- wurtzite GaN [P63mc], Nb on Ga's site, charge 0, spin 1, about C3v symmetry: PBEsol on HSE06 geometries net spin on all the Ga atoms 0.25 electrons, net spin on all the N atoms 0.41 electrons, net spin on all the Nb atoms 1.33 electrons